r2SCAN meta-GGA run on Pd4Si (Cmmm) (remark: +0.67 eV and +0.20 eV on other faces) finished: r2SCAN-calculated oxygen adsorption energy ΔE_O = 1.27 eV
r2SCAN meta-GGA run on Ag2 Si1 Te4 Zn1(102) surface (I4̄2m) (remark: on (102), next to Si and Te) finished: Ea(H₂(g) dissociative adsorption, r2SCAN) = 0.58 eV, ETS for H₂ dissociation in r2SCAN = 0.58 eV, EFS(H₂ dissociation, adjacent fragments, r²SCAN) = -0.35 eV
r2SCAN meta-GGA run on Co4 Ta1 Zr1 (F4̄3m) finished: ΔE for the lowest-energy site swap of two unlike atoms = -0.48 eV
r2SCAN+U run on Fe9 O24 Ti7 (P1) (remark: the magnetic order is undecided) finished: magnetization M = 0.70 μ_B/atom
r2SCAN+D4 run on Br1 S1 Y1 (Pmmn) finished: volumetric mass density = 3.74 g/cm3, decomposition energy ΔEd (compound minus competing phases) = -14 meV/atom; vs experimental value: density = 3.79 g/cm³ (FeOCl type, X-ray density)
HSE06 hybrid DFT run on Ge1 O8 Si3 (P3₂21) finished: magnetization M = 0.00 μ_B/atom
r2SCAN meta-GGA run on Cr1 Mn1 Sb2 (P3̄m1) finished: magnetization M = 1.76 μ_B/atom
r2SCAN meta-GGA run on B32 C16 La16 Mn1 Pd31 (I4̄2m) (remark: the magnetic order is undecided) finished: largest atomic magnetic moment = 2.69 μB, saturation magnetization = 0.02 T, absolute spin polarisation at the Fermi level = 4 %
HSE06 hybrid DFT run on As1 Cd2 Ge2 P3 (C2) finished: computed Eg^dir = 1.35 eV
HSEsol run on Ag16 As1 In15 S16 Se16 (C2) finished: volumetric mass density = 5.42 g/cm3, decomposition energy ΔEd (compound minus competing phases) = 20 meV/atom
r2SCANh run on Ti15OsS32 (C2/m) finished: atomic volume = 19.5 Å³ per atom
r2SCAN+rVV10 run on L10 TiGa (P4/mmm) finished: atomic volume = 15.3 Å³ per atom